DFT results

SevenNet-l3i5 (machine-learned potential) predicts that zirconium germanate [R-3m] has a ΔE_f of -2.10 eV per atom.

revTPSS predicts that ordered HgS0.5Se0.5 [I4_1/amd] (remark: doubtful: it includes the strain energy of another functional's geometry) has a ΔE_f of -0.02 eV per atom.

PBEsol predicts that LaPd3Ge [Imma] has a ΔE_f of -0.72 eV per atom.

r²SCAN+rVV10 gives NiPd2Sn4 [Cm] (remark: doubtful: it includes the strain energy of another functional's geometry) a ΔE_f of -0.37 eV per atom.

PBEsol gives Sr3Mn2FeO9 [P3m1] a ΔE_f of -2.21 eV per atom.

HSE06 gives Sc6ZrNb [Pmm2] (remark: doubtful: it includes the strain energy of another functional's geometry) a ΔE_f of 0.03 eV per atom.

revTPSS predicts that HfTi3O8 [C2/m] (remark: doubtful: it includes the strain energy of another functional's geometry) has a ΔE_f of -3.11 eV per atom.

SevenNet-l3i5 (machine-learned potential) gives Mn4GaPb3 [R3] a ΔE_f of 0.33 eV per atom.

r²SCAN+rVV10 predicts that ZrPt2S4Se2 [P3m1] has a ΔE_f of -0.89 eV per atom.

PBEsol gives Li2PbGeSe4 [I-42m] a ΔE_f of -0.71 eV per atom.

r²SCAN predicts that YAu3As2 [C2/m] (remark: doubtful: it includes the strain energy of another functional's geometry) has a ΔE_f of -0.44 eV per atom.

rSCAN predicts that Sr2Ca2Sb2Te [I4/mmm] has a ΔE_f of -1.14 eV per atom.

r²SCAN predicts that Ag4La3SbO4S4 [I4mm] has a ΔE_f of -1.88 eV per atom.

HSE06 predicts that InPbIO6 [P312] has a ΔE_f of -0.92 eV per atom.

PBEsol gives Hf5Cd3 [P4/mmm] a ΔE_f of -0.09 eV per atom.

HSE06 predicts that ordered SrNiGe0.5Si0.5 [P4mm] (remark: doubtful: it includes the strain energy of another functional's geometry) has a ΔE_f of -0.46 eV per atom.